Calculated properties

formula; symmetry; case; method; remark; surface energy [J/m2]
(001)-oriented beta-Ga₂O₃ surface; C2/m; 16.8 Å thick layer; rev-vdW-DF2; doubtful: it includes the strain energy of another functional's geometry; 1.43
(0001)-oriented α-O₃Rh₂ surface; -; 4.7 Å thick layer; RPBE; doubtful: it includes the strain energy of another functional's geometry; 0.93
(100)-oriented cubic GeTe surface; Fm-3m; 12.0 Å thick layer; MACE-MPA-0 (machine-learned potential); doubtful: the cells may differ in a second way, such as a distortion that only some of them made, so their differences needn't come from the stated change; 0.09
(100)-oriented AsNb₂P surface; Pmm2; 15.2 Å thick layer; PET-OMAD-S (machine-learned potential); -; 2.38
(010)-oriented GePt₂Si surface; P2₁/m; 7.3 Å thick layer; LDA; doubtful: it includes the strain energy of another functional's geometry; 1.61
(11-20)-oriented AlAsGaN surface; P3m1; 5.4 Å thick layer; optB88-vdW; -; 0.56
(11-20)-oriented C₄Si₃Sn surface; P3m1; 4.8 Å thick layer; PBEsol; -; 2.44
zirconium niobium carbide (ZrNbC₂); R-3m; (11-20)-oriented surface, 8.0 Å thick layer; r²SCAN; -; 3.24